Simulation summary

formula  symmetry  system  functional  remark  hole eff. mass (directional harmonic avg.) [m0]
Cu2GaAlO4  P-3m1  under biaxial strain of -3% in the (0001) plane  GGA-PBEsol  doubtful  4.074